DFT results

When an O dangling bond (backed by one Si) (charge -1; 2.6 Å into the amorphous SiO2 from the interface; nearest its centre are O at 0.0 Å, Si at 1.6 Å and Si at 1.8 Å) in a stack of SiO₂/Si(001) (model 2) is calculated with PBEsol on HSE06 geometries (remark: atoms' shifts narrowly missed their lab check; one small model of the interface), the initial-state O 1s binding-energy shift caused by the defect (one atom 2.7 Å from the defect's centre) is -0.74 eV, the initial-state O 1s binding-energy shift caused by the defect (one atom 2.8 Å from the defect's centre) is -0.64 eV, the initial-state O 1s binding-energy shift caused by the defect (one atom 3.5 Å from the defect's centre) is -0.82 eV, the initial-state O 1s binding-energy shift caused by the defect (one atom 3.6 Å from the defect's centre) is -1.75 eV, the initial-state Si 2p binding-energy shift caused by the defect (one atom 3.6 Å from the defect's centre) is -0.84 eV and the initial-state O 1s binding-energy shift caused by the defect (one atom 3.7 Å from the defect's centre, the 3rd highest in value of 3 sorts there) is -0.60 eV.
We ran PBEsol on HSE06 geometries on Ti on Hf's site (charge -1; spin moment 1 μB; at the interface; nearest its centre are Ti at 0.0 Å, O at 1.9 Å and O at 2.0 Å) in a stack of amorphous HfO₂/amorphous SiO₂ heterostructure (remark: atoms' shifts narrowly missed their lab check; one small model of the interface; includes a wider rearrangement of the stack) and found that its initial-state O 1s binding-energy shift caused by the defect (one atom 3.5 Å from the defect's centre, the lower in value of 2 sorts there) is -0.48 eV, its initial-state O 1s binding-energy shift caused by the defect (one atom 3.5 Å from the defect's centre, the higher in value of 2 sorts there) is -0.07 eV and its initial-state Hf 4f binding-energy shift caused by the defect (one atom 3.7 Å from the defect's centre) is -0.22 eV.